Computed values

## GdHgGa (space group P63/mmc)
GGA-PBEsol results
DOS near EF (about ±0.2 eV): 0.598 states/eV per atom
spin polarization near EF: -20.27 %
highest spin magnetic moment among all atomic sites: 6.893 μB

## Ni5Au2Sb (space group I4/mmm)
r²SCAN results
DOS near EF (about ±0.2 eV): 0.705 states/eV per atom
Voigt–Reuss–Hill shear modulus: 50.94 GPa
Young's modulus (Voigt–Reuss–Hill average): 139.9 GPa
C11: 257.6 GPa
C12: 123.1 GPa
C13: 173.8 GPa

## IrGe (space group No. 216)
HSE12 results
DOS near EF (about ±0.2 eV): 0.305 states/eV per atom
mean Fermi speed: 10.09 10⁵ m/s
Voigt–Reuss–Hill shear modulus: 13.28 GPa
Young's modulus (Voigt–Reuss–Hill average): 38.66 GPa
relative total energy (Pnma phase taken as zero): 638.0 meV per atom
VRH Poisson's ratio: 0.455

## Cd3Sn2Se2Te3 (space group No. 12), (001)-plane biaxial strain: -1.5%
HISS results
DOS near EF (about ±0.2 eV): 0.037 states/eV per atom

## Mn2B (space group No. 140), (001) in-plane biaxial strain of +3%, no out-of-plane cell relaxation
vdW-DF2 results
DOS near EF (about ±0.2 eV): 1.066 states/eV per atom
elastic strain energy: 31.34 meV per atom
average in-plane stress (σxx + σyy)/2 (tensile > 0): 17.16 GPa

## MoAu5 (space group P-62m)
optB88-vdW results
DOS near EF (about ±0.2 eV): 0.465 states/eV per atom
spin polarization near EF: 3.34 %
highest spin magnetic moment among all atomic sites: 0.761 μB

## Sn2SSe (space group No. 160), lattice parameters set to Ge2SSe values
LDA results
DOS near EF (about ±0.2 eV): 0.305 states/eV per atom
mean Fermi speed: 6.531 10⁵ m/s

## Nb2GeSTe (space group No. 156)
MS2 results
DOS near EF (about ±0.2 eV): 0.444 states/eV per atom

## MgPd3 (space group No. 59), pressure: 12 GPa
LAK results
DOS near EF (about ±0.2 eV): 0.560 states/eV per atom

## Ta2Ni2Al (space group No. 127)
LDA results
DOS near EF (about ±0.2 eV): 0.607 states/eV per atom

## CuZnO2 (space group No. 156), under uniaxial strain of +2% in the [1-100] direction, other dimensions fixed
r²SCAN results
DOS near EF (about ±0.2 eV): 0.704 states/eV per atom
mean Fermi speed: 2.111 10⁵ m/s
elastic strain energy: 2.717 meV per atom
longitudinal stress in uniaxial tension (+) or compression (−): 3.877 GPa

## AsS (space group P63/mmc)
HSE06+D3(BJ) results
DOS near EF (about ±0.2 eV): 0.380 states/eV per atom
mean Fermi speed: 10.84 10⁵ m/s

## CuGePSe (space group R3m), +0.75% biaxial strain in the (10-10) plane
GGA-PBEsol results
DOS near EF (about ±0.2 eV): 0.185 states/eV per atom
mean Fermi speed: 4.094 10⁵ m/s
elastic strain energy: 0.816 meV per atom
average in-plane stress (σxx + σyy)/2 (tensile > 0): 0.887 GPa

## L21 FeCo2Ge, (110)-plane biaxial strain: -1%
LDA results
remark: doubtful: the average over energy may be far from the value at the Fermi level itself, and can even change the other way
DOS near EF (about ±0.2 eV): 1.453 states/eV per atom

## MnFeCoNi (space group No. 119), pressure: 6 GPa
LDA results
DOS near EF (about ±0.2 eV): 1.339 states/eV per atom
mean Fermi speed: 2.338 10⁵ m/s
spin polarization near EF: 13.39 %
highest spin magnetic moment among all atomic sites: 1.555 μB
magnetocrystalline anisotropy energy E_MCA (positive favors an easy axis): 0.025 meV per atom
MCA energy density (+ easy axis, − easy plane): 0.412 MJ/m³

## Ta4FeCu3 (space group No. 123), lattice parameters set to Zr4FeCu3 values
GGA-PBEsol results
DOS near EF (about ±0.2 eV): 0.832 states/eV per atom
spin polarization near EF: 17.83 %
highest spin magnetic moment among all atomic sites: 1.472 μB